DFT results

TmRh2Si2 (thulium rhodium silicide) (No. 139) / r²SCAN / nearest neighbours (Rh–Si): 2.38 Å / nearest neighbours (Tm–Si): 3.08 Å
Tl2NaSbS4 (No. 31) / r2SCAN+rVV10 / nearest neighbours (Sb–S): 2.33 Å / nearest neighbours (Na–S): 2.74 Å / nearest neighbours (Tl–S): 2.88 Å
CoPd2O6 (cobalt palladium oxide) (No. 162) / r2SCAN+U+rVV10 / nearest neighbours (Co–O): 1.90 Å / nearest neighbours (Pd–O): 1.99 Å
C12H10CoN6O6 (No. 14) / r2SCAN+rVV10 / nearest neighbours (O–H): 0.97 Å / nearest neighbours (C–H): 1.08 Å / nearest neighbours (C–O): 1.25 Å / nearest neighbours (C–N): 1.32 Å / nearest neighbours (C–C): 1.39 Å / nearest neighbours (Co–O): 2.06 Å
Ni10SnP3 (nickel tin phosphide) (No. 164) / r²SCAN / nearest neighbours (Ni–P): 2.18 Å / nearest neighbours (Ni–Sn): 2.43 Å
V3FeIr6 (P21/m) / r²SCAN / nearest neighbours (Fe–Ir): 2.60 Å / nearest neighbours (V–Ir): 2.62 Å / nearest neighbours (Ir–Ir): 2.65 Å
NaPt2Se3 (sodium platinum selenide) (No. 186) / r²SCAN / nearest neighbours (Pt–Se): 2.45 Å / nearest neighbours (Na–Pt): 3.03 Å
intermetallic Sc4Pd3Cu (No. 123) / r²SCAN / nearest neighbours (Sc–Cu): 2.82 Å / nearest neighbours (Sc–Pd): 2.83 Å
intermetallic NbVCrRu (No. 99) / r²SCAN / nearest neighbours (V–Cr): 2.55 Å / nearest neighbours (V–Ru): 2.63 Å / nearest neighbours (Nb–Cr): 2.65 Å
intermetallic Mg5Ni (No. 51) / r²SCAN / nearest neighbours (Mg–Ni): 2.62 Å
Fe2CoAl (P4mm) / r²SCAN / nearest neighbours (Fe–Co): 2.45 Å / nearest neighbours (Fe–Fe): 2.47 Å / nearest neighbours (Co–Al): 2.50 Å
intermetallic SrPt2Bi2 (No. 129) / r2SCAN+rVV10 / nearest neighbours (Pt–Bi): 2.68 Å / nearest neighbours (Sr–Pt): 3.49 Å
PtAu5 (Cmmm) / r²SCAN / nearest neighbours (Au–Au): 2.83 Å / nearest neighbours (Pt–Au): 2.83 Å
VNi12Ge3 (vanadium nickel germanide) (No. 123) / r²SCAN / nearest neighbours (Ni–Ni): 2.46 Å / nearest neighbours (V–Ni): 2.46 Å / nearest neighbours (Ni–Ge): 2.47 Å
C13H18O3 (No. 4) / r2SCAN+rVV10 / nearest neighbours (H–O): 0.98 Å / nearest neighbours (C–H): 1.08 Å / nearest neighbours (C–C): 1.39 Å / nearest neighbours (C–O): 1.41 Å
intermetallic Rh4Pt8In (No. 12) / r²SCAN / nearest neighbours (Rh–Pt): 2.71 Å / nearest neighbours (Pt–Pt): 2.75 Å / nearest neighbours (Pt–In): 2.78 Å